Simulation summary

At the DFT-r2SCAN level, CoIr2PdGe4 in Pm shows an average distance between Ge and its 6 nearest neighbours of 2.511 angstrom.
At the SCAN level, tetragonal Zr2Nb2AlGa in P4mm (periodic 1/1 multilayer) shows an electronic density of states near the Fermi level (within about 0.4 eV) of 0.817 states/eV per atom.